First-principles data

a-In-Ga-O with an In:Ga atomic ratio of 3:1 by DFT-r2SCAN (remark: a learned potential made the glass) → mean In Bader charge 1.94 e, mean Ga Bader charge 1.95 e, mean O Bader charge -1.30 e
bare anatase TiO2(101), ordered monolayer of the phosphonic acid C8H19O3P (R-PO(OH)2 → RPO3H* + H*, R = octyl, H* on a surface anion), 3.45 molecules per nm², 2 per cell by rev-vdW-DF2 (remark: this kind of calculation missed its lab check; such changes were mostly too negative) → coating-induced work function change Δφ from the vacuum level shift under flat-band conditions -1.39 eV
monoclinic gallium oxide, substitutional Li impurity at the Ga site, in its lowest form at each charge by DFT-HSE06 (remark: the supercell may bias an open shell's anisotropy; not checked against measurements) → algebraically smallest eigenvalue of Pij, the elastic dipole tensor, in the -1 charge state with EF at the valence-band edge (positive if the crystal expands) 1.1 eV, middle of the three eigenvalues of the elastic dipole P, charge state q = -1, Fermi level pinned at the VBM, P > 0 for expansion 1.2 eV, elastic dipole tensor, max. principal value (q = -1, EF at VBM, > 0 for expansion) 3.2 eV
zeta-niobium pentoxide, substitutional Mo impurity at the Nb site by DD-RSH-CAM → ZPL (h⁺ capture at q = 0) 3.29 eV, reorganisation energy λ for hole capture by a centre of charge 0 1.22 eV, mean phonon energy ħω for hole capture at q = 0 84 meV, HR factor S, lower limit (h⁺ capture, charge state 0) 14.7, classical barrier ΔEb for non-radiative hole capture in the 0 charge state 0.87 eV, free-to-bound emission peak (radiative hole capture, initial q = 0) 2.07 eV
N2 interstitial in amorphous Ga-Zn oxide with a cation ratio of Ga:Zn = 1:1, at a site beside a void where it rests at charge 0 as an N2 molecule, with N bonded to no metal, and N bonded to no metal, Fermi level at the conduction band minimum, against N2 gas by HISS (remark: a learned potential made the glass; not checked against measurements; without dispersion; one site in one model) → energy required to form the defect in charge state 0 1.28 eV
amorphous indium zinc oxide with an atomic In:Zn ratio of 5:1, Zn atom (bonded to 4 O; 3.27 Å from the defect) at interstitial H (charge -1; as H on metal; nearest metals In at 1.9 Å, In at 2.0 Å, In at 2.2 Å, In at 3.2 Å and Zn at 3.3 Å) by LAK on r²SCAN geometries (remark: such values missed their lab check; a learned potential made the glass; usually not the lowest form at this charge) → QCC C_Q for Zn-67 -15.8 MHz
monoclinic hafnium oxide (space group P21/c, No. 14), substitutional As impurity at the O site, charge -1, on the O site with 3 Hf at 2.04 to 2.14 Å, atom: Hf with 6 O at 2.05 to 2.35 Å and 1 As at 2.44 Å, 2.4 Å from the defect by HSE06 ΔSCF on r²SCAN geometries (remark: such values missed their lab check, which had only other elements; the frozen core may make Hf's shifts 10 to 20% too large) → Hf 4f BE shift vs. pristine crystal -0.98 eV
α-cristobalite SiO2 (101) with silanol number αOH = 4.9 nm⁻² (single silanols), surface O atom (bonded to Si, and to In of the adsorbate; 0.3 Å below the adsorbate-free surface's top heavy atom) beside reacted InMe2(OiPr) (turned into C5H14InO (with H from the slab, on O)), coverage 0.61 per nm² by HSE06 ΔSCF on r²SCAN+rVV10 geometries (remark: its lab check passed, but had no case like this; other products may be lower) → O 1s core-electron binding energy (CEBE) from the adsorbate-free substrate's vacuum level on a scale anchored to one measured line 535.76 eV, ΔBE(O 1s) vs. the substrate peak -2.20 eV
the reaction C2H5* → CH3* + CH2* on Co(0001) by rev-vdW-DF2 (remark: this method missed its lab check) → activation energy from the adsorbed reactant 1.04 eV
amorphous oxide with a metal composition of In:Ga:Zn = 1:1:2, Ga atom (bonded to 4 O; 2.66 Å from the defect) at interstitial H (charge +1; as a hydroxyl; nearest metals Ga at 2.5 Å, Zn at 2.6 Å, Zn at 2.6 Å, Ga at 2.7 Å and In at 2.7 Å) by HSE06 on r²SCAN geometries (remark: such values missed their lab check; a learned potential made the glass) → ⁷¹Ga C_Q 8.3 MHz
titanium trialuminide (space group I4/mmm, No. 139), substitutional Ru impurity at the Ti site by optB86b-vdW on r²SCAN geometries (remark: not checked against measurements) → solution energy of Ru relative to bulk Ru and bulk Ti 0.14 eV
interstitial H in a stack of amorphous HfO2 sandwiched between W(110) electrodes, with an excess of 6.2 O per nm², 1.2 Å from the electrode's outer plane at interface 1, 8.8×10¹³ per cm² by LAK (remark: one site in one model; only its sign was checked against measurements) → ΔΦB,n (> 0 when the effective work function increases) 0.02 eV